Calculated properties

Q: What does ωB97M-V//r2SCAN+rVV10 give for the reaction O-H* + LaCp3 → O-La(C5H5)2* + CpH (LaCp3 = tris(cyclopentadienyl)lanthanum) at a full inhibitor layer of (dimethylamino)trimethylsilane (bound by SiMe3(NMe2) + H* → SiC3H9* + C2H7N; 2.8 per nm²) on amorphous SiO2 surface bearing 4.1 OH groups per nm² (supercell area of 1.45 nm²) (remark: not checked against measurements; a spectator ligand has slipped on or left its metal; one patch of a glass that a learned potential made; the slab has a lower form)?
A: The transition-state energy relative to the separated reactants is 2.16 eV, the ΔE‡ shift of the TS level by the inhibitor (inhibited − uninhibited, best site on each) is 2.96 eV and the reaction energy from the separated reactants to the adsorbed products is 1.49 eV.

Task: estimate the transition-state theory on r2SCAN+rVV10 result for the reaction [C2H3O2]* + CoCp(CO)2 → [C2H3O2]Co(C5H5)(CO)* + CO (CoCp(CO)2 = dicarbonyl(cyclopentadienyl)cobalt) at a full inhibitor layer of acetic acid (bound by AcOH → C2H3O2* + ½ H2; 6.7 per nm²), less one molecule per cell, on pristine Cu(111) (surface cell area 1.48 nm², p = 10 Pa) (remark: not checked against measurements; its electronic state is in doubt; with estimated vibrations).
Answer: log10 of the net rate per site in s⁻¹ at 150 °C, ignoring competing reactions -14.0, log10 of the net rate per site in s⁻¹ at 250 °C, ignoring competing reactions -11.5 and log10 of the net rate per site in s⁻¹ at 350 °C, ignoring competing reactions -9.7

Task: estimate the r2SCAN+rVV10 result for dimethylbis(methylcyclopentadienyl)hafnium adsorbed on a full inhibitor layer of acetylacetone (enol) (bound by Hacac + OH* → C5H7O2* + H2O; 3.3 per nm²) on amorphous HfO2 surface bearing 6.7 OH groups per nm² (supercell area of 1.19 nm²) (remark: not checked against measurements; one patch of a glass that a learned potential made).
Answer: E_ads of the molecule (negative = bound) -0.70 eV

Task: estimate the transition-state theory on optB88-vdW//r2SCAN+rVV10 result for the reaction C5H7N2* + H2O → IMe + OH* at a full inhibitor layer of 1,3-dimethylimidazol-2-ylidene (bound by IMe → C5H7N2* + ½ H2; 3.4 per nm²) on bare W(110) (1.48 nm² cell, gas at 10 Pa) (remark: r2SCAN+rVV10 missed its lab check on layers' densities and losses; other bonds change too).
Answer: Ea(from adsorbed state, 250 °C) in the Arrhenius rate law 0.44 eV, common logarithm of the forward reaction rate coefficient (per second, from the adsorbed state) at 250 °C 7.0, log10 of the reverse rate constant in s⁻¹ at 250 °C 5.2, Arrhenius activation energy for product desorption into the gas phase at 250 °C 1.54 eV, log10 k_des (k_des in s⁻¹) for the gaseous product at 250 °C 4.7 and log10 of the reaction probability at 250 °C -5.9